Relaxed structures from a DFT study of SiH3SiH2SiH2 adsorbed on Co/Si-terminated CoSi(100) precovered with 3.2 Me-amd per nm²

They can include metastable forms and reference structures, such as a clean host or a free molecule. Learned potentials proposed many of the starting structures, and made any amorphous part.

A slab (C20Co64H52N10Si67), relaxed in rev-vdW-DF2 with the first 64 atoms held:
213
Lattice="12.4992 0 0 0 12.4992 0 0 0 27.5" pbc="T T F"
Co 0 2.219 6
Co 6.25 2.219 6
Co 3.125 5.344 6
Co 9.374 5.344 6
Co 0 8.469 6
Co 6.25 8.469 6
Co 3.125 11.594 6
Co 9.374 11.594 6
Si 0.983 0 6.055
Si 7.232 0 6.055
Si 4.107 3.125 6.055
Si 10.357 3.125 6.055
Si 0.983 6.25 6.055
Si 7.232 6.25 6.055
Si 4.107 9.374 6.055
Si 10.357 9.374 6.055
Si 4.687 0.58 6.874
Si 10.937 0.58 6.874
Co 2.468 1.562 6.929
Co 8.718 1.562 6.929
Si 1.562 3.704 6.874
Si 7.812 3.704 6.874
Co 5.593 4.687 6.929
Co 11.842 4.687 6.929
Si 4.687 6.829 6.874
Si 10.937 6.829 6.874
Co 2.468 7.812 6.929
Co 8.718 7.812 6.929
Si 1.562 9.954 6.874
Si 7.812 9.954 6.874
Co 5.593 10.937 6.929
Co 11.842 10.937 6.929
Co 4.687 2.468 8.21
Co 10.937 2.468 8.21
Co 1.562 5.593 8.21
Co 7.812 5.593 8.21
Co 4.687 8.718 8.21
Co 10.937 8.718 8.21
Co 1.562 11.842 8.21
Co 7.812 11.842 8.21
Si 0.58 1.562 8.264
Si 6.829 1.562 8.264
Si 3.704 4.687 8.264
Si 9.954 4.687 8.264
Si 0.58 7.812 8.264
Si 6.829 7.812 8.264
Si 3.704 10.937 8.264
Si 9.954 10.937 8.264
Co 5.344 0 9.138
Co 11.594 0 9.138
Si 3.125 0.983 9.084
Si 9.374 0.983 9.084
Co 2.219 3.125 9.138
Co 8.469 3.125 9.138
Si 0 4.107 9.084
Si 6.25 4.107 9.084
Co 5.344 6.25 9.138
Co 11.594 6.25 9.138
Si 3.125 7.232 9.084
Si 9.374 7.232 9.084
Co 2.219 9.374 9.138
Co 8.469 9.374 9.138
Si 0 10.357 9.084
Si 6.25 10.357 9.084
Co 6.271 2.228 10.421
Co 12.495 2.236 10.431
Co 3.126 5.342 10.413
Co 9.381 5.339 10.437
Co 0.029 8.477 10.415
Co 6.251 8.479 10.409
Co 3.139 11.604 10.42
Co 9.395 11.585 10.416
Si 4.099 3.139 10.471
Si 10.358 3.121 10.511
Si 0.995 6.236 10.497
Si 7.236 6.222 10.505
Si 4.101 9.384 10.484
Si 10.374 9.38 10.475
Si 0.969 12.496 10.495
Si 7.242 12.482 10.497
Si 10.933 0.538 11.314
Si 4.73 0.572 11.269
Co 2.444 1.573 11.302
Co 5.62 4.667 11.308
Si 4.666 6.814 11.27
Si 11.009 6.797 11.275
Co 2.481 7.79 11.342
Co 8.726 7.78 11.325
Si 1.582 9.924 11.336
Si 7.827 9.923 11.298
Co 5.601 10.921 11.341
Co 8.693 1.526 11.37
Si 1.526 3.68 11.383
Si 7.859 3.668 11.356
Co 11.857 4.674 11.351
Co 11.862 10.909 11.357
Co 10.901 2.382 12.591
Co 4.704 2.482 12.561
Co 1.671 5.586 12.616
Co 4.697 8.71 12.573
Co 11.011 8.695 12.557
Co 7.838 11.741 12.594
Co 1.591 11.822 12.588
Co 7.923 5.562 12.717
Si 6.789 7.891 12.698
Si 6.87 1.503 12.808
Si 0.556 1.603 12.824
Si 3.732 4.631 12.846
Si 0.632 7.824 12.828
Si 3.728 10.87 12.803
Si 9.981 10.876 12.845
Si 10.039 4.525 12.853
Si 3.209 0.844 13.29
Si 9.566 7.112 13.336
Si 6.278 3.974 13.395
Co 5.397 6.195 13.362
Co 5.348 12.457 13.445
Co 11.71 6.13 13.539
Co 2.278 9.23 13.516
Co 8.474 9.161 13.534
Co 11.636 12.423 13.451
Si 9.418 0.823 13.627
Si 3.243 7.12 13.648
Co 2.24 2.922 13.654
Co 8.425 3.002 13.695
Si 0.071 10.317 13.654
Si 6.259 10.325 13.661
Si 0.589 4.435 14.181
Si 7.017 6.014 14.849
H 5.411 6.627 14.828
H 12.191 6.587 14.885
H 8.416 9.543 14.989
H 11.598 2.182 15.323
H 9.691 11.015 15.301
N 11.857 0.105 15.378
N 5.56 0.174 15.37
N 8.971 0.468 15.406
H 4.786 2.123 15.436
Si 10.493 6.257 15.433
Si 8.458 7.785 15.376
N 2.546 9.256 15.438
H 2.04 11.265 15.41
H 3.285 0.689 15.5
N 3.039 7.005 15.502
N 12.216 10.336 15.484
N 5.885 10.395 15.495
H 6.515 2.02 15.638
N 2.243 2.533 15.627
H 3.589 4.987 15.606
H 12.455 8.294 15.631
N 8.572 2.722 15.737
H 5.616 8.343 15.658
C 5.577 1.525 15.909
H 10.232 4.864 15.871
N 0.913 4.38 16.013
H 6.675 5.174 16.036
C 9.127 11.648 15.99
C 11.74 1.384 16.064
C 2.828 8.179 16.148
C 2.561 10.564 16.067
C 12.044 11.525 16.11
C 5.745 11.602 16.113
C 2.66 1.25 16.201
C 8.668 1.489 16.22
H 3.594 10.926 16.161
H 8.152 11.165 16.16
C 3.572 5.874 16.254
C 12.18 9.13 16.28
C 5.807 9.2 16.315
H 1.784 0.618 16.418
H 8.491 4.706 16.42
C 1.603 3.311 16.481
H 4.61 6.051 16.593
H 0.512 6.362 16.554
H 0.136 1.604 16.651
H 10.893 6.945 16.701
H 11.166 8.949 16.674
H 10.886 1.419 16.755
C 8.384 3.701 16.804
H 8.718 8.226 16.806
H 6.729 9.014 16.895
H 9.677 11.678 16.939
H 5.446 1.577 17.001
C 0.496 5.365 17.004
H 4.98 9.264 17.031
H 3.254 1.365 17.121
H 2.966 5.649 17.14
H 0.383 9.144 17.131
H 2.086 10.59 17.06
H 7.378 3.635 17.262
H 11.987 5.166 17.4
H 9.139 3.583 17.602
C 5.751 11.61 17.624
C 12.06 11.567 17.621
C 8.453 1.216 17.695
C 2.901 8.171 17.659
H 8.248 0.164 17.896
H 1.19 5.394 17.854
H 5.832 0.118 18.037
C 1.578 3.041 17.974
H 3.813 7.672 18.015
H 11.523 10.71 18.049
H 6.578 11.004 18.023
H 4.818 11.165 18.008
H 0.594 11.524 18.007
H 11.604 12.485 18.006
H 7.616 1.808 18.085
H 2.046 7.608 18.069
H 2.875 9.177 18.087
H 1.658 1.975 18.204
H 9.342 1.504 18.284
H 0.649 3.407 18.427
H 2.422 3.547 18.476

A slab (C20Co64H52N10Si67), relaxed in rev-vdW-DF2 with the first 64 atoms held:
213
Lattice="12.4992 0 0 0 12.4992 0 0 0 27.5" pbc="T T F"
Co 0 2.219 6
Co 6.25 2.219 6
Co 3.125 5.344 6
Co 9.374 5.344 6
Co 0 8.469 6
Co 6.25 8.469 6
Co 3.125 11.594 6
Co 9.374 11.594 6
Si 0.983 0 6.055
Si 7.232 0 6.055
Si 4.107 3.125 6.055
Si 10.357 3.125 6.055
Si 0.983 6.25 6.055
Si 7.232 6.25 6.055
Si 4.107 9.374 6.055
Si 10.357 9.374 6.055
Si 4.687 0.58 6.874
Si 10.937 0.58 6.874
Co 2.468 1.562 6.929
Co 8.718 1.562 6.929
Si 1.562 3.704 6.874
Si 7.812 3.704 6.874
Co 5.593 4.687 6.929
Co 11.842 4.687 6.929
Si 4.687 6.829 6.874
Si 10.937 6.829 6.874
Co 2.468 7.812 6.929
Co 8.718 7.812 6.929
Si 1.562 9.954 6.874
Si 7.812 9.954 6.874
Co 5.593 10.937 6.929
Co 11.842 10.937 6.929
Co 4.687 2.468 8.21
Co 10.937 2.468 8.21
Co 1.562 5.593 8.21
Co 7.812 5.593 8.21
Co 4.687 8.718 8.21
Co 10.937 8.718 8.21
Co 1.562 11.842 8.21
Co 7.812 11.842 8.21
Si 0.58 1.562 8.264
Si 6.829 1.562 8.264
Si 3.704 4.687 8.264
Si 9.954 4.687 8.264
Si 0.58 7.812 8.264
Si 6.829 7.812 8.264
Si 3.704 10.937 8.264
Si 9.954 10.937 8.264
Co 5.344 0 9.138
Co 11.594 0 9.138
Si 3.125 0.983 9.084
Si 9.374 0.983 9.084
Co 2.219 3.125 9.138
Co 8.469 3.125 9.138
Si 0 4.107 9.084
Si 6.25 4.107 9.084
Co 5.344 6.25 9.138
Co 11.594 6.25 9.138
Si 3.125 7.232 9.084
Si 9.374 7.232 9.084
Co 2.219 9.374 9.138
Co 8.469 9.374 9.138
Si 0 10.357 9.084
Si 6.25 10.357 9.084
Co 0.003 2.221 10.433
Co 6.267 2.232 10.42
Co 3.14 5.339 10.419
Co 9.404 5.353 10.419
Co 0.019 8.47 10.42
Co 6.275 8.464 10.409
Co 3.127 11.599 10.427
Co 9.389 11.609 10.425
Si 0.977 0.011 10.5
Si 7.23 0.001 10.493
Si 4.105 3.114 10.505
Si 10.36 3.113 10.517
Si 0.989 6.225 10.493
Si 7.244 6.253 10.467
Si 4.107 9.363 10.471
Si 10.366 9.377 10.472
Si 4.69 0.554 11.294
Si 1.583 3.664 11.33
Si 7.83 3.698 11.303
Co 5.598 4.686 11.338
Si 4.702 6.805 11.309
Si 10.985 6.788 11.322
Co 2.485 7.761 11.314
Co 8.735 7.808 11.321
Si 7.834 9.924 11.312
Si 1.571 9.957 11.272
Co 5.609 10.873 11.311
Co 11.839 10.944 11.328
Si 10.932 0.559 11.356
Co 2.481 1.528 11.35
Co 8.714 1.554 11.359
Co 11.867 4.641 11.364
Co 4.72 8.702 12.54
Co 4.744 2.444 12.604
Co 10.944 2.418 12.641
Co 1.613 5.578 12.6
Co 7.862 5.613 12.56
Co 10.975 8.713 12.571
Co 7.826 11.81 12.571
Co 1.586 11.869 12.624
Si 9.996 4.63 12.85
Si 3.729 4.684 12.803
Si 0.598 7.747 12.785
Si 6.839 7.789 12.79
Si 3.721 10.938 12.822
Si 9.936 10.896 12.794
Si 0.578 1.511 12.86
Si 6.867 1.541 12.859
Co 2.2 9.339 13.317
Co 5.377 12.414 13.33
Si 9.49 7.13 13.414
Si 0.088 10.258 13.409
Co 2.328 2.997 13.453
Co 8.458 3.092 13.496
Si 6.346 4.047 13.463
Co 11.646 6.088 13.525
Co 5.365 6.16 13.542
Co 8.526 9.225 13.536
Si 6.362 10.215 13.55
Si 0.146 3.97 13.638
Si 3.235 7.204 13.568
Co 11.512 12.335 13.607
Si 3.229 0.859 13.657
Si 9.348 0.915 13.666
H 6.99 0.907 15.339
N 2.793 3.168 15.326
N 9.037 0.496 15.445
H 2.261 5.172 15.373
N 11.818 6.006 15.445
H 7.436 6.259 15.431
N 5.384 6.627 15.417
N 3.206 7.394 15.407
H 1.215 7.979 15.44
N 6.19 9.9 15.359
N 3.105 0.892 15.523
H 0.515 1.806 15.475
N 12.416 3.795 15.459
N 8.445 9.508 15.452
H 4.107 9.893 15.507
N 11.236 12.334 15.522
Si 8.896 3.729 15.637
H 11.474 8.037 15.556
H 10.505 9.746 15.616
H 9.321 5.177 15.729
H 0.741 11.898 15.681
H 4.904 11.461 15.756
C 2.833 4.464 15.977
H 3.869 4.827 16.049
C 4.98 10.384 15.967
H 2.672 11.398 15.983
C 7.742 0.643 16.095
C 3.177 2.144 16.052
C 12.046 4.898 16.133
C 6.612 6.34 16.146
C 4.348 7.108 16.082
C 7.302 9.693 16.087
C 10.118 0.143 16.165
C 0.134 2.556 16.176
H 10.095 3.015 16.189
C 11.356 7.152 16.186
C 2.038 7.84 16.151
C 9.64 9.621 16.274
C 12.362 11.892 16.323
H 10.281 7.026 16.41
C 2.92 12.329 16.505
H 11.685 2.187 16.592
H 7.424 12.194 16.554
H 6.528 5.374 16.678
H 2.207 8.805 16.664
H 12.222 10.855 16.694
H 7.734 1.436 16.862
H 1.722 7.097 16.904
H 6.879 7.12 16.874
H 9.792 8.746 16.921
H 9.579 10.496 16.929
H 0.865 2.67 16.993
H 2.398 4.427 16.993
H 11.894 7.321 17.136
H 4.946 10.237 17.053
H 3.806 12.162 17.134
H 0.05 0.044 17.193
H 2.096 0.079 17.188
C 3.716 2.322 17.442
H 4.308 3.243 17.498
C 11.92 4.876 17.634
C 4.331 7.269 17.581
C 7.239 9.667 17.598
C 10.055 0.17 17.675
H 4.362 1.486 17.73
H 4.009 8.279 17.876
H 6.29 9.249 17.949
H 9.033 0.043 18.045
H 10.4 1.153 18.039
Si 8.215 3.882 17.977
H 11.88 3.857 18.028
H 11.006 5.392 17.955
H 3.6 6.567 18.015
H 5.298 7.053 18.041
H 8.045 9.049 18.011
H 7.335 10.674 18.039
H 0.278 5.391 18.103
H 10.686 11.9 18.134
H 2.92 2.405 18.204
H 8.604 5.286 18.392
H 9.207 3.036 18.746
H 5.216 4.473 19.187
H 5.895 2.188 19.538
Si 6.403 3.595 19.454
H 6.885 3.954 20.827

A slab (C20Co64H52N10Si67), relaxed in rev-vdW-DF2 with the first 64 atoms held:
213
Lattice="12.4992 0 0 0 12.4992 0 0 0 27.5" pbc="T T F"
Co 0 2.219 6
Co 6.25 2.219 6
Co 3.125 5.344 6
Co 9.374 5.344 6
Co 0 8.469 6
Co 6.25 8.469 6
Co 3.125 11.594 6
Co 9.374 11.594 6
Si 0.983 0 6.055
Si 7.232 0 6.055
Si 4.107 3.125 6.055
Si 10.357 3.125 6.055
Si 0.983 6.25 6.055
Si 7.232 6.25 6.055
Si 4.107 9.374 6.055
Si 10.357 9.374 6.055
Si 4.687 0.58 6.874
Si 10.937 0.58 6.874
Co 2.468 1.562 6.929
Co 8.718 1.562 6.929
Si 1.562 3.704 6.874
Si 7.812 3.704 6.874
Co 5.593 4.687 6.929
Co 11.842 4.687 6.929
Si 4.687 6.829 6.874
Si 10.937 6.829 6.874
Co 2.468 7.812 6.929
Co 8.718 7.812 6.929
Si 1.562 9.954 6.874
Si 7.812 9.954 6.874
Co 5.593 10.937 6.929
Co 11.842 10.937 6.929
Co 4.687 2.468 8.21
Co 10.937 2.468 8.21
Co 1.562 5.593 8.21
Co 7.812 5.593 8.21
Co 4.687 8.718 8.21
Co 10.937 8.718 8.21
Co 1.562 11.842 8.21
Co 7.812 11.842 8.21
Si 0.58 1.562 8.264
Si 6.829 1.562 8.264
Si 3.704 4.687 8.264
Si 9.954 4.687 8.264
Si 0.58 7.812 8.264
Si 6.829 7.812 8.264
Si 3.704 10.937 8.264
Si 9.954 10.937 8.264
Co 5.344 0 9.138
Co 11.594 0 9.138
Si 3.125 0.983 9.084
Si 9.374 0.983 9.084
Co 2.219 3.125 9.138
Co 8.469 3.125 9.138
Si 0 4.107 9.084
Si 6.25 4.107 9.084
Co 5.344 6.25 9.138
Co 11.594 6.25 9.138
Si 3.125 7.232 9.084
Si 9.374 7.232 9.084
Co 2.219 9.374 9.138
Co 8.469 9.374 9.138
Si 0 10.357 9.084
Si 6.25 10.357 9.084
Co 6.269 2.207 10.429
Co 12.495 2.222 10.431
Co 9.379 5.341 10.421
Co 3.154 5.361 10.419
Co 0.021 8.474 10.421
Co 6.257 8.472 10.427
Co 3.148 11.579 10.413
Co 9.373 11.605 10.43
Si 4.123 3.114 10.482
Si 10.345 3.113 10.51
Si 7.221 6.233 10.492
Si 1.002 6.273 10.471
Si 4.111 9.357 10.503
Si 10.356 9.384 10.476
Si 0.999 12.488 10.452
Si 7.228 12.488 10.514
Si 4.7 0.512 11.333
Si 10.927 0.591 11.3
Co 2.501 1.537 11.301
Si 1.606 3.708 11.261
Si 7.814 3.657 11.323
Co 11.82 4.689 11.326
Si 10.953 6.817 11.287
Co 8.72 7.803 11.314
Si 1.59 9.911 11.315
Si 7.823 9.925 11.329
Co 11.82 10.966 11.299
Co 8.753 1.528 11.385
Co 5.597 4.648 11.358
Si 4.704 6.805 11.35
Co 2.486 7.801 11.37
Co 5.601 10.894 11.365
Co 1.602 11.81 12.547
Co 4.676 2.39 12.564
Co 1.614 5.607 12.557
Co 7.828 5.551 12.584
Co 4.7 8.714 12.633
Co 10.98 8.705 12.576
Co 7.814 11.782 12.625
Si 0.692 1.468 12.68
Si 6.797 1.479 12.844
Co 10.995 2.429 12.756
Si 9.929 4.626 12.809
Si 3.741 4.716 12.84
Si 0.596 7.747 12.818
Si 6.835 7.808 12.788
Si 3.684 10.847 12.83
Si 9.961 10.918 12.848
Si 0.094 4.061 13.344
Co 2.271 3.024 13.421
Si 9.434 7.117 13.391
Si 0.013 10.33 13.354
Co 8.436 2.983 13.481
Co 5.46 6.155 13.499
Co 8.523 9.222 13.537
Co 5.339 12.316 13.529
Co 11.638 12.47 13.483
Si 3.168 0.798 13.64
Si 6.231 3.931 13.575
Co 11.58 6.144 13.557
Co 2.08 9.274 13.613
Si 9.339 0.846 13.654
Si 3.278 7.19 13.7
Si 6.343 10.183 13.668
H 2.77 3.416 14.813
Si 11.75 1.806 14.865
H 11.752 0.073 15.04
H 11.368 6.663 14.985
H 4.908 1.966 15.229
N 8.617 3.043 15.397
Si 1.15 3.05 15.366
N 5.668 3.827 15.353
H 8.243 5.086 15.378
N 6.083 6.027 15.42
H 7.315 7.648 15.353
H 1.037 12.193 15.418
N 3.011 0.313 15.45
N 9.146 0.808 15.501
Si 12.337 5.244 15.518
N 2.945 7.051 15.523
N 1.699 9.008 15.531
H 10.562 9.134 15.5
N 8.511 9.432 15.466
N 6.244 9.816 15.492
H 4.168 9.992 15.465
N 5.266 12.41 15.47
H 3.671 5.119 15.58
H 9.829 11.366 15.612
H 7.29 12.062 15.563
H 0.065 10.349 15.683
C 5.03 2.724 15.995
C 8.765 4.355 15.999
H 9.825 4.634 15.999
C 4.151 0.11 16.14
C 8.899 1.988 16.128
C 5.931 4.905 16.084
C 6.848 7.023 16.11
H 11.041 2.05 16.158
H 0.838 6.096 16.195
C 2.263 7.999 16.188
C 9.715 9.046 16.187
C 7.402 9.628 16.162
C 4.963 9.689 16.158
C 1.789 12.475 16.157
C 6.506 12.453 16.204
C 3.32 5.878 16.283
C 0.573 9.579 16.278
C 9.618 12.192 16.293
H 6.78 0.991 16.445
H 4.029 2.992 16.38
H 4.76 8.641 16.431
H 9.66 7.984 16.502
H 12.34 8.79 16.516
H 11.438 4.854 16.66
H 7.66 6.595 16.723
H 1.39 0.796 16.78
H 5.622 2.332 16.836
H 1.656 3.012 16.802
H 2.468 5.465 16.844
H 6.213 7.623 16.775
H 1.967 11.61 16.805
H 10.552 12.437 16.835
H 8.417 4.417 17.039
H 4.118 6.118 16.993
H 8.867 11.86 17.024
H 9.915 9.659 17.083
H 4.886 10.303 17.067
H 6.47 11.883 17.144
H 0.863 10.059 17.227
C 8.994 2.089 17.635
C 5.959 4.784 17.591
C 4.081 0.205 17.651
C 2.159 7.907 17.695
C 7.434 9.563 17.674
H 3.358 0.981 17.94
H 9.845 2.722 17.929
H 6.679 4.028 17.93
H 4.973 4.446 17.946
H 8.083 2.547 18.048
H 1.232 7.398 18.008
H 7.917 8.637 18.016
H 5.049 0.454 18.096
H 9.12 1.113 18.111
H 6.191 5.735 18.082
H 3.002 7.352 18.121
H 2.153 8.91 18.141
H 6.434 9.611 18.114
H 8.026 10.396 18.086
H 3.736 11.76 18.104

A slab (C20Co64H52N10Si67), relaxed in rev-vdW-DF2 with the first 64 atoms held:
213
Lattice="12.4992 0 0 0 12.4992 0 0 0 27.5" pbc="T T F"
Co 0 2.219 6
Co 6.25 2.219 6
Co 3.125 5.344 6
Co 9.374 5.344 6
Co 0 8.469 6
Co 6.25 8.469 6
Co 3.125 11.594 6
Co 9.374 11.594 6
Si 0.983 0 6.055
Si 7.232 0 6.055
Si 4.107 3.125 6.055
Si 10.357 3.125 6.055
Si 0.983 6.25 6.055
Si 7.232 6.25 6.055
Si 4.107 9.374 6.055
Si 10.357 9.374 6.055
Si 4.687 0.58 6.874
Si 10.937 0.58 6.874
Co 2.468 1.562 6.929
Co 8.718 1.562 6.929
Si 1.562 3.704 6.874
Si 7.812 3.704 6.874
Co 5.593 4.687 6.929
Co 11.842 4.687 6.929
Si 4.687 6.829 6.874
Si 10.937 6.829 6.874
Co 2.468 7.812 6.929
Co 8.718 7.812 6.929
Si 1.562 9.954 6.874
Si 7.812 9.954 6.874
Co 5.593 10.937 6.929
Co 11.842 10.937 6.929
Co 4.687 2.468 8.21
Co 10.937 2.468 8.21
Co 1.562 5.593 8.21
Co 7.812 5.593 8.21
Co 4.687 8.718 8.21
Co 10.937 8.718 8.21
Co 1.562 11.842 8.21
Co 7.812 11.842 8.21
Si 0.58 1.562 8.264
Si 6.829 1.562 8.264
Si 3.704 4.687 8.264
Si 9.954 4.687 8.264
Si 0.58 7.812 8.264
Si 6.829 7.812 8.264
Si 3.704 10.937 8.264
Si 9.954 10.937 8.264
Co 5.344 0 9.138
Co 11.594 0 9.138
Si 3.125 0.983 9.084
Si 9.374 0.983 9.084
Co 2.219 3.125 9.138
Co 8.469 3.125 9.138
Si 0 4.107 9.084
Si 6.25 4.107 9.084
Co 5.344 6.25 9.138
Co 11.594 6.25 9.138
Si 3.125 7.232 9.084
Si 9.374 7.232 9.084
Co 2.219 9.374 9.138
Co 8.469 9.374 9.138
Si 0 10.357 9.084
Si 6.25 10.357 9.084
Co 6.262 2.206 10.43
Co 12.481 2.203 10.433
Co 9.381 5.343 10.423
Co 3.155 5.353 10.403
Si 0.994 6.262 10.446
Co 0.015 8.482 10.422
Co 6.277 8.496 10.43
Co 3.136 11.582 10.414
Co 9.376 11.611 10.441
Si 4.119 3.109 10.476
Si 10.338 3.102 10.519
Si 7.233 6.245 10.482
Si 4.126 9.389 10.491
Si 10.358 9.398 10.497
Si 0.978 12.458 10.485
Si 7.232 12.491 10.53
Si 1.585 3.69 11.248
Si 4.686 0.52 11.324
Si 10.923 0.562 11.332
Co 2.48 1.525 11.306
Si 7.793 3.682 11.319
Co 5.596 4.656 11.33
Co 11.815 4.678 11.319
Si 4.747 6.828 11.288
Si 10.963 6.822 11.277
Co 2.496 7.802 11.293
Co 8.727 7.814 11.309
Si 1.575 9.901 11.333
Co 8.743 1.551 11.404
Si 7.832 9.942 11.364
Co 5.61 10.92 11.376
Co 11.827 10.923 11.385
Co 1.605 5.596 12.516
Co 4.651 2.396 12.569
Co 7.809 5.587 12.582
Co 11 8.697 12.587
Co 4.766 8.752 12.612
Co 1.568 11.744 12.59
Si 0.664 1.431 12.694
Co 7.833 11.815 12.67
Si 6.787 1.525 12.83
Co 10.96 2.406 12.781
Si 3.738 4.634 12.789
Si 9.933 4.641 12.808
Si 0.595 7.779 12.783
Si 6.855 7.815 12.813
Si 3.698 10.845 12.862
Si 9.973 10.902 12.918
Si 0.069 4.032 13.341
Si 3.272 7.091 13.324
Co 2.243 3.019 13.404
Co 5.384 6.158 13.445
Si 9.465 7.091 13.356
Co 8.386 3.084 13.478
Co 11.625 6.146 13.534
Co 5.288 12.375 13.523
Co 11.624 12.436 13.515
Si 3.089 0.775 13.616
Si 6.161 3.957 13.64
Co 2.258 9.138 13.559
Co 8.55 9.18 13.574
Si 9.275 0.938 13.712
Si 0.105 10.247 13.702
Si 6.418 10.307 13.763
H 2.665 3.617 14.75
Si 11.716 1.756 14.892
H 11.677 6.749 14.948
H 11.588 0.035 15.061
H 4.32 2.298 15.343
Si 1.14 2.965 15.342
H 8.13 5.339 15.3
N 5.144 0.214 15.425
N 2.881 0.3 15.431
N 8.62 3.32 15.381
N 5.559 3.918 15.437
N 5.712 6.171 15.376
H 6.078 8.171 15.402
H 0.928 12.149 15.379
Si 12.466 5.249 15.476
N 2.09 8.811 15.465
N 8.592 9.162 15.504
N 0.001 9.786 15.521
N 9.051 1.068 15.568
H 4.037 8.133 15.598
N 6.501 10.147 15.649
H 7.137 12.369 15.621
H 6.689 1.572 15.681
H 10.526 8.34 15.654
H 10.653 10.638 15.81
H 4.438 10.351 15.904
H 9.14 11.532 15.858
C 6.4 0.564 16.009
C 8.62 4.641 15.989
H 1.217 5.88 16.013
C 4.031 0.289 16.121
C 8.895 2.289 16.144
C 4.696 2.975 16.103
H 9.652 4.995 16.149
C 5.646 5.084 16.092
H 9.212 7.244 16.087
C 6.194 7.325 16.067
C 0.976 9.064 16.121
C 1.696 12.341 16.127
H 11.095 1.963 16.244
H 2.851 6.945 16.168
C 3.106 8.022 16.151
C 9.559 8.291 16.165
C 7.628 9.682 16.243
H 7.262 7.209 16.313
C 11.555 10.45 16.387
H 3.823 3.483 16.544
C 5.338 10.247 16.522
C 9.248 12.444 16.451
H 1.901 11.39 16.646
H 11.578 5.037 16.68
H 11.949 11.417 16.746
H 1.65 2.917 16.773
H 1.311 0.573 16.861
H 5.209 2.425 16.904
H 10.246 12.469 16.92
H 8.1 4.662 16.958
H 5.649 7.51 17.005
H 6.419 0.538 17.113
H 5.231 9.346 17.139
H 3.275 8.364 17.186
H 9.701 8.503 17.234
H 5.408 11.092 17.211
H 11.289 9.859 17.269
H 8.498 12.413 17.255
C 0.748 8.556 17.529
C 3.925 0.378 17.627
C 9.042 2.46 17.639
C 5.638 5.111 17.606
H 12.214 8.205 17.647
H 1.402 7.711 17.759
C 7.732 9.744 17.754
H 3.26 1.211 17.901
H 9.678 3.329 17.857
H 5.74 4.104 18.024
H 4.696 5.545 17.984
H 6.46 5.727 17.995
H 3.468 11.958 18.027
H 4.885 0.522 18.129
H 9.495 1.59 18.123
H 8.058 2.642 18.105
H 8.762 9.959 18.062
H 7.433 8.796 18.231
H 7.092 10.536 18.159
H 0.923 9.345 18.28
